Crystal; Symmetry; Functional; ΔEf [eV atom⁻¹]; experiment
CaPb2TeO6; P21/c, monoclinic; r2SCAN+rVV10; -1.79; -
NaCuSe; P63/mmc, hexagonal; HSE06; -0.78; -
RbBe2F5; C2, monoclinic; r²SCAN; -3.42; -
Ti2NbGeC2; P63/mmc; r²SCAN; -0.86; -
BaMgAs2O7; P-1, triclinic; r2SCAN+rVV10; -2.22; -
CaPd2H2; P6/mmm, hexagonal; r²SCAN; -0.44; -
Pt5Sn2Bi4; R-3m, rhombohedral; LDA; -0.33; -
CaAu2Zn3; P6/mmm; r²SCAN; -0.48; -
BiInSe; R-3m; r2SCAN+rVV10; -0.39; -
HfSnO3; R3m; r²SCAN; -2.70; -
Mn3Sb2; P42/nmc, tetragonal; r²SCAN; -0.13; -
La2WO6; P2/c, monoclinic; r²SCAN; -3.25; La2WO6 (phase not stated): formation enthalpy -2807 kJ/mol
La3RuI3; P21/m, monoclinic; HSE06+D3; -1.24; -
CaPbTi2O6; Pmm2, orthorhombic; r²SCAN; -2.98; -
La2SbN; P4/nmm, tetragonal; r2SCAN+rVV10; -1.61; -
TaWC; P3m1, trigonal; r²SCAN; -0.36; -
Sc2IrH2; I4/mmm; r²SCAN; -0.88; -
Th2SbN2; I4/mmm, tetragonal; r2SCAN+rVV10; -1.78; -
CrSCl; I41md, tetragonal; r2SCAN+rVV10; -1.01; -
ScSbTe; P4/nmm, tetragonal; r2SCAN+rVV10; -1.00; -
TiVC2; R-3m, rhombohedral; r²SCAN; -0.77; -
YBC; Cmcm, orthorhombic; PBEsol; -0.48; -
3R-Nb2CS2; -; r²SCAN; -1.00; -
HoPd5Ge; P4/mmm, tetragonal; r²SCAN; -0.79; -